DFT results

| compound | symmetry | case | theory | cleavage energy [J m⁻²] |
|---|---|---|---|---|
| Hf2TiSe6 | C2/m | two-dimensional crystal, number of layers: 1 | optB88-vdW | 0.4 |
| TaMoSe4 | Pmmn | two-dimensional crystal, 3 monolayers | PBE+D3(BJ) | 0.6 |
| W2Se3Te | C2/m | sheet, 2 layers | PBE+D3(BJ) | 0.6 |
| VSnS2Se2 | C2/m | two-dimensional crystal, number of layers: 1 | PBE+D3(BJ) | 0.4 |